ωB97M-V//ωB97X-D3(BJ) gives the gas-phase dissociation Zr(vinyl)Cl3⁺ → Zr(vinyl)Cl2⁺ + Cl (remark: not checked against measurements) an E_diss at 0 K of 2.52 eV. rev-vdW-DF2 gives the band of the C-C stretch of CH bonded to C and Si (one mode per cell) at the reacting site after the step C2H2(g) → C2H2* (at the two atoms of one dimer (bare Si and bare Si)) on otherwise H-covered 3C-SiC(001)-2×1 (in-plane cell area of 1.5 nm²) (remark: not checked against measurements; the product may have lower forms) an infrared intensity per cell for polarization perpendicular to the surface of 0.1 km/mol.